Computed values

[GGA-PBE] fcc copper, (110) surface, film thickness 9.0 Å: mean density of states in a window of roughly ±0.2 eV centred on E_F = 0.351 states/eV per atom
[r²SCAN] Ti2CSi (space group Pmc21, #26): mean density of states in a window of roughly ±0.2 eV centred on E_F = 0.226 states/eV per atom
[r²SCAN] WMo3 (space group C2/m), (100) surface, 4.4 Å film (remark: doubtful): mean density of states in a window of roughly ±0.2 eV centred on E_F = 0.862 states/eV per atom
[r²SCAN] CuAl2-type Zr2Ni, (101) surface, film thickness 10.2 Å: mean density of states in a window of roughly ±0.2 eV centred on E_F = 1.070 states/eV per atom
[GGA-PBE] PtIr (space group R-3m, #166): mean density of states in a window of roughly ±0.2 eV centred on E_F = 1.326 states/eV per atom, mean Fermi velocity ⟨v_F⟩ = 4.926 10⁵ m/s
[r²SCAN] CoAgSn2 (space group Pmn21, #31), (100) surface, film thickness 3.9 Å: mean density of states in a window of roughly ±0.2 eV centred on E_F = 0.695 states/eV per atom
[GGA-PBE] TiGeSi (space group Fdd2, #43), (100) surface, film thickness 6.2 Å: mean density of states in a window of roughly ±0.2 eV centred on E_F = 0.792 states/eV per atom
[WC] corundum-type vanadium sesquioxide, (0001) surface, film thickness 7.2 Å: mean density of states in a window of roughly ±0.2 eV centred on E_F = 0.543 states/eV per atom, spin polarisation near the Fermi level = 92.38 %, largest on-site spin moment = 2.039 μB